Q: What does optB88-vdW//rev-vdW-DF2 give for the loss of one H atom from adsorbed CF3CHO to the Ir(111) surface, leaving CF3CO* and H*, at an iodine precoverage of 2.9 atoms per nm² (1.03 nm² of surface per periodic cell) (remark: the same calculation in rev-vdW-DF2 missed its lab check on clean surfaces' barriers; only an estimate, as no saddle converged; the clean surface's value is doubtful)?
A: The energy of the transition state less that on the clean surface, both relative to the gas is -0.14 eV.

Task: estimate the r2SCAN+rVV10 on rescaled r2SCAN geometries result for nitrogen at an interstitial site in Ni2Al3 (P-3m1) (other low-energy N site, coordination shell 4 Al + 1 Ni, distance to nearest ideal Ni position 1.58 Å) (remark: not checked against measurements; the lowest interstitial has a host atom off its site, which may take a high barrier to reach).
Answer: relative energy (above r2SCAN's most stable site, which has N next to 4 Al, host Ni displaced off the lattice sites; without zero-point energy) 0.09 eV

Q: What does harmonic transition-state theory on r2SCAN+rVV10//rev-vdW-DF2 give for the reaction Al(CH3)2Cl* + RuCl2(CO)3* → Al(CH3)2Cl2* + RuCl(CO)3* on Al/Ru-terminated RuAl(110) (remark: the same calculation in rev-vdW-DF2 missed its lab check on barriers; a bond is so stretched that an adsorbate may be little more than its pieces; only an estimate, as no saddle converged; the slab's lower magnetic state isn't used; further bonds break past the saddle)?
A: The log10 of the backward rate constant in s⁻¹ (300 °C, per site at unit coverages) is 9.6.

Q: What does PBE0-D3(BJ)/SMD//B3LYP-D4 give for the aqueous cleavage of the Si-O bond of SiF2-O in the ring SiF2O(SiH2O) (a cluster model of strained SiO2) by HF with H3O⁺ (3 further explicit waters, etchant at 1 mol/L, its parts already together, associative path) (remark: this method missed its lab check; rough, as its top isn't a saddle)?
A: The Gibbs energy barrier at 25 °C (largest rise from the reactants or any minimum reached first) is 40.3 kJ/mol and the log10 of the Eyring rate per bond in s⁻¹ (25 °C, 1 mol/L of preassociated etchant) is 5.7.

Task: estimate the transition-state theory with Eckart tunneling on r2SCAN-D4//ωB97X-D3(BJ) (ωB97X-V for some structures) result for the gas-phase protolysis Ru(CH3)Cp(CO)2 + HCl → Ru(CH3)Cl(CO)2 + CpH (remark: the same calculation in ωB97M-V missed its lab check on rates; part of the path wasn't followed, so the barrier may be higher).
Answer: log10 of the rate constant in cm³ molecule⁻¹ s⁻¹ (100 °C, high-pressure limit) -27.4, log10 of the rate constant in cm³ molecule⁻¹ s⁻¹ (200 °C, high-pressure limit) -24.3, log10 of the rate constant in cm³ molecule⁻¹ s⁻¹ (300 °C, high-pressure limit) -22.2 and log10 of the rate constant in cm³ molecule⁻¹ s⁻¹ (400 °C, high-pressure limit) -20.7

Q: What does r2SCAN ΔSCF give for a nitrogen monovacancy next to substitutional calcium on the gallium site in gallium mononitride (charge +2, atom: N with 3 Ga at 1.90 Å and 1 Ca at 2.22 Å, 2.2 Å from the defect) (remark: such values missed their lab check)?
A: The core-level N 1s binding-energy shift (relative to the perfect crystal) is -0.24 eV, the initial-state part of the N 1s shift (relative to the perfect crystal) is -0.29 eV and the final-state (screening) part of the N 1s shift (relative to the perfect crystal) is 0.05 eV.

Task: estimate the r2SCAN+rVV10 result for Ruddlesden-Popper Ca4Ti3O10 ((001) film at 0% biaxial strain, space group P21/c) (remark: not checked against measurements; the Ruddlesden-Popper cell can't hold tilts that may lower it).
Answer: strain energy relative to the stress-free cell 3.4 meV per formula unit and mean in-plane stress (positive if tensile) 0.0 GPa

Q: What does rev-vdW-DF2 give for the band of the Si-O stretch of OH bonded to Si (mixed with the symmetric N-C stretch of CH3 bonded to N; the higher in wavenumber of 2 such; 2 modes per cell) at the reacting site after the step O-H* + Mo(NMe2)4 → O-Mo(NMe2)3* + HNMe2 on α-cristobalite SiO2(101) with 4.9 single silanols per nm² (1.6 nm² cell) (remark: such values missed their lab check in r2SCAN+rVV10; the product may have lower forms)?
A: The harmonic wavenumber (intensity-weighted mean) is 931 cm-1.

Task: estimate the DD-PBE0 on HSE06 geometries result for substitutional tantalum on the hafnium site next to substitutional tin on the hafnium site in baddeleyite-type hafnium dioxide (charge 0, spin 1/2, about C1 symmetry, nucleus: O with 1 Ta at 2.10 Å, 2 Hf at 2.14 to 2.23 Å and 1 Sn at 2.41 Å, 2.41 Å from the atom with the most spin) (remark: this charge is never the stable one; the sign means little, as η is near 1).
Answer: quadrupole coupling eQVzz/h of ¹⁷O 0.90 MHz

Task: estimate the rev-vdW-DF2 result for an adatom of chlorine on the Al3Ti(110) surface terminated by aluminum atoms (1.4 × 10¹⁴ Cl atoms/cm², lowest-energy position).
Answer: vibrational frequency of Cl in the fixed host (lowest of three modes) 54 cm⁻¹, vibrational frequency of Cl in the fixed host (middle of three modes) 84 cm⁻¹ and vibrational frequency of Cl in the fixed host (highest of three modes) 218 cm⁻¹

Q: What does r²SCAN give for Ru at the coincidence interface of Mo(110) with Ru(0001) (area per solute 1.05 nm², surface cell ratio 15:16, relative rotation 24.7°, residual Ru strain 3% / 0.9%) (remark: this method missed its lab check; an idealized interface, with no sites tried inside the Ru)?
A: The Rice-Wang change in the work of separation per solute atom (negative if embrittling) (solute on the Mo fracture surface) is -0.20 eV and the change in the work of separation per area (solute on the Mo fracture surface) is -0.03 J/m².

Q: What does TASK give for an O vacancy plus N close to the interface between Al2O3 and the cation-terminated (001) face of In0.5Ga0.5As (d = 0.1 Å into In0.5Ga0.5As, measured from interface 1 (Al2O3 on the upper, cation-terminated (001) face of In0.5Ga0.5As)) (remark: one site in one model; includes a wider rearrangement of the stack; the same calculation in HSE06 missed its lab check)?
A: The transition level above valence band of In0.5Ga0.5As (+1/-1) is 0.38 eV.

Task: estimate the r²SCAN result for layered hexagonal (held flat) AlN with Li on 12.5% of the cation sites and Hf on 25% of the cation sites (stress-free, one quasi-random Al30Hf12Li6N48 cell) (remark: not checked against measurements).
Answer: lattice constant a 3.450 Å and lattice constant c 4.279 Å

Q: What does r2SCAN ΔSCF give for an O atom (neighbours In at 2.13 Å (which has 5 O), In at 2.29 Å (5 O), In at 2.32 Å (6 O), In at 2.33 Å (5 O); 2.4 Å from the defect) at an O vacancy (charge 0; the missing O was bonded to 3 In; nearest metals In at 1.9 Å, In at 1.9 Å, In at 2.5 Å, In at 3.0 Å and Ga at 3.4 Å) in amorphous In-Ga-Zn oxide (In:Ga:Zn = 3:2:1) (remark: not checked against measurements; a learned potential made the glass)?
A: The core-level O 1s binding-energy shift (relative to its element's mean in the defect-free film) is -0.10 eV.

Task: estimate the HSE06 result for O-vacancy defect near the interface between Si2N2O and Si(001) (at a depth of 1.8 Å in amorphous Si2N2O from interface 2, 2-fold coordinated by Si) (remark: one site in one model; the defect moves or rebonds away from this site; its rebonding leaves an atom further out short of a bond; this method missed its lab check).
Answer: vertical level above valence band of Si (charge +1 to 0) 0.91 eV, relaxation energy after the vertical transition (charge +1 to 0) 0.27 eV, vertical level above valence band of Si (charge 0 to +1) 0.29 eV, relaxation energy after the vertical transition (charge 0 to +1) 0.36 eV and mass-weighted displacement ΔQ between the charge states (+1/0) 2.4 amu^½ Å

Task: estimate the r²SCAN result for cleavage through a sheet of Ta on Ru sites in the (0001) plane of Ru (P63/mmc) (5.26 Ta per nm² or 1 per 3 primitive cells of the plane, neutral cell, cut between atomic planes 2.13 Å apart).
Answer: traction (at a rigid opening of 2.2 Å) 7.67 GPa

Task: estimate the harmonic transition-state theory on optB88-vdW//rev-vdW-DF2 result for the reaction Rh(hfac)(CO)2* → Rh(CF3C(O)CC(CF3)O)(CO)2* + H* on Rh(100) (hfac: hexafluoroacetylacetonate) (remark: the same calculation in rev-vdW-DF2 missed its lab check on barriers).
Answer: log10 of the forward rate constant in s⁻¹ (200 °C) 1.7, log10 of the forward rate constant in s⁻¹ (300 °C) 3.7, log10 of the forward rate constant in s⁻¹ (400 °C) 5.2, log10 of the backward rate constant in s⁻¹ (300 °C, per site at unit coverages) 5.0 and log10 of the reaction probability per collision from the gas (300 °C) 0.0

Task: estimate the LAK on r2SCAN geometries result for an O atom (bonded to 1 In, 2 Ga and 1 Zn; to 1 In, 1 Ga and 1 Zn without the defect; 2.41 Å from the defect) at interstitial H (charge -1; as H on metal; nearest metals Zn at 1.7 Å, Zn at 1.7 Å, Ga at 2.6 Å, Ga at 3.1 Å and In at 3.3 Å) in amorphous In-Ga-Zn oxide (In:Ga:Zn = 1:4:1) (remark: such values missed their lab check; a learned potential made the glass; usually not the lowest form at this charge).
Answer: quadrupole coupling C_Q of ¹⁷O 4.57 MHz

Q: What does RPBE give for Cu substitution for Si at the Si-terminated CoSi2(111) ∥ N-terminated wurtzite AlN(000-1) CSL interface (interfacial solute density of one atom per 1.10 nm², 9:13 surface cells in coincidence at 13.9°, AlN side strained by 0.7% and 0.7%) (remark: the same calculation in r2SCAN missed its lab check; an idealized interface, with no sites tried inside the AlN; the conductor would break within itself first; includes a transfer of charge that parted faces wouldn't have)?
A: The Rice-Wang change in the work of separation per solute atom (negative if embrittling) (solute on the AlN fracture surface) is 0.66 eV.

Task: estimate the binary-encounter-Bethe (BEB) theory on G0W0 levels//ωB97X-D3(BJ) result for gaseous WH (name: tungsten monohydride) (remark: not checked against measurements).
Answer: total electron-impact ionization cross section at 50 eV 8.10 Å², total electron-impact ionization cross section at 70 eV 7.97 Å², total electron-impact ionization cross section at 100 eV 7.37 Å², total electron-impact ionization cross section at 200 eV 5.53 Å², total electron-impact ionization cross section at 500 eV 3.13 Å² and total electron-impact ionization cross section at 1000 eV 1.87 Å²

Q: What does HSE06 on r2SCAN geometries give for wurtzite CdS (P6₃mc) with an Cl-for-S substitution of 6.25%, 1.2×10²¹ per cm³ (ordered neutral dopants, r2SCAN+rVV10 lattice parameters of the pristine host, spin-orbit coupling neglected) (remark: not checked against measurements)?
A: The Fermi level above the conduction band edge (undoped host with as many electrons in rigid bands) is 1.377 eV and the density of states at the Fermi level (undoped host with as many electrons in rigid bands) is 2.2e+21 per eV per cm³.

Q: What does r2SCAN + T-matrix and Boltzmann transport give for substitutional iridium on the carbon site in 4H-carborundum (4H phase, Ir displaced from the quasi-cubic C site on relaxation, -1 charge state, 1×10²⁰ defects per cm³, without phonon-electron scattering, isotropic average) (remark: this method missed its lab check on dopants that give free carriers; the defect's scattering is probably a little low)?
A: The lattice thermal conductivity at 300 K (with only the defect's force-constant change) is 236 W/(m K).

Q: What does HSE06 on r2SCAN geometries give for an O atom (bonded to 1 Ga and 2 Zn; 2.98 Å from the defect) at an O vacancy (charge 0; the missing O was bonded to 1 In and 2 Zn; nearest metals Zn at 1.6 Å, Zn at 1.7 Å, In at 1.8 Å, Zn at 2.8 Å and In at 3.0 Å) in amorphous mixed oxide of indium, gallium and zinc in the atomic proportions 1:1:4 (remark: such values missed their lab check; a learned potential made the glass)?
A: The quadrupole coupling C_Q of ¹⁷O is 4.57 MHz.

Q: What does harmonic transition-state theory on rev-vdW-DF2 give for the reaction SiH2I2* → SiH2I* + I* on Si-terminated C54-TiSi2(111) precovered with 5.9 I per nm² (1.36 nm² cell) (remark: this method missed its lab check on clean surfaces' barriers; the surface itself rearranges; the layer has a lower arrangement that the search missed)?
A: The log10 of the backward rate constant in s⁻¹ (300 °C, per site at unit coverages) is 0.7.

Q: What does r2SCAN+rVV10 on rev-vdW-DF2 geometries give for an ordered monolayer of the carboxylic acid C7H5F9O2 (R-COOH → RCOO* + ½ H2, R = 1H,1H,2H,2H-perfluorohexyl) on clean Ta(110) (coverage 2.61 molecules nm⁻², 1 per surface cell) (remark: not checked against measurements; a carboxylate has bent over, and binds through its carbon too)?
A: The reaction energy per molecule (from the uncoated surface and the gas, negative if favourable) is -4.35 eV.

Q: What does DD-PBE0 on HSE06 geometries give for In on Sn's site in rutile SnO2 (P42/mnm) (charge 0, spin 1/2, about Cs symmetry, nucleus: Sn with 6 O at 2.06 to 2.08 Å, 4.78 Å from the atom with the most spin, mean of 2 alike)?
A: The net spin on the atom (in its Voronoi cell) is 0.000 electrons.

Q: What does PBEsol on r2SCAN geometries give for the mean line of the regular O atoms 3 to 5.5 Å from the metal in the amorphous Al2O3 in a stack of amorphous Al2O3 MIM capacitor with Pt(111) electrodes (remark: one small model of the interface)?
A: The standard deviation over atoms of the initial-state O 1s shift is 0.48 eV.

Q: What does LAK on r2SCAN geometries give for an O atom (bonded to 3 In and 1 Ga; 2.85 Å from the defect) at an O vacancy holding two H (charge +2; as one H on metal and a hydroxyl; the missing O was bonded to 1 In and 2 Ga; nearest metals Ga at 1.8 Å, Ga at 2.0 Å, In at 2.6 Å, In at 3.3 Å and In at 3.3 Å) in amorphous oxide of In and Ga in the atomic ratio 2:1 (remark: such values missed their lab check; a learned potential made the glass; includes a lasting rearrangement of the glass)?
A: The quadrupole coupling C_Q of ¹⁷O is 2.09 MHz.

Task: estimate the HSE06 result for interstitial H near the interface of SiO2 on the polar faces of Al0.25Ga0.75N (interface 1, a-SiO2 on the metal face of Al0.25Ga0.75N(0001), 1.5 Å into the SiO2, charge +1: bonded to 1 N, charge -1: bonded to 1 Al) (remark: one site in one model; its depth differs with its charge).
Answer: net spin moment (charge state +1) 0.00 μB, length of the H atom's shortest bond, to N (charge state +1) 1.006 Å and intrinsic atomic orbital (IAO) charge of the H atom (charge state +1) 0.28 e

Q: What does r2SCAN ΔSCF give for La on Zr's site next to a vacancy of O in HfZrO4 (Pc) (polar orthorhombic phase, Hf and Zr in alternate (001) planes, charge -1, on the O site with 2 Zr at 2.04 to 2.16 Å and 1 Hf at 2.13 Å, atom: Hf with 6 O at 2.05 to 2.26 Å, 2.2 Å from the defect) (remark: such values missed their lab check, which had only other elements; the frozen core may make Hf's shifts 10 to 20% too large)?
A: The core-level Hf 4f binding-energy shift (relative to the perfect crystal) is -1.07 eV, the initial-state part of the Hf 4f shift (relative to the perfect crystal) is -0.47 eV and the final-state (screening) part of the Hf 4f shift (relative to the perfect crystal) is -0.60 eV.

Q: What does HSE06 on r2SCAN+rVV10 geometries give for layered hexagonal phase of ZnO with gallium on 12.5% of the cation sites and a compensating cation-vacancy concentration of 6.25% of those sites, constrained to stay flat (unstressed, disorder represented by a single Zn39Ga6O48 quasirandom cell) (remark: not checked against measurements)?
A: The energy relative to the wurtzite phase is 87.1 meV per formula unit.

Q: What does r2SCAN+rVV10 give for F-covered HfN(100) at a coverage of 29.4 F atoms/nm², starting from the clean surface (simulation cell with a 0.81 nm² cross-section parallel to the surface) (remark: a rebuilt layer, which a real surface needn't reach; the slab may be too thin)?
A: The mean Bader charge before the modification (surface Hf bonded to 3 F of the added atoms) is 1.99 e, the mean Bader charge after the modification (surface Hf bonded to 3 F of the added atoms) is 2.61 e, the mean length of the intact back bonds to N before the modification (surface Hf bonded to 3 F of the added atoms) is 2.254 Å and the mean length of the intact back bonds to N after the modification (surface Hf bonded to 3 F of the added atoms) is 2.242 Å.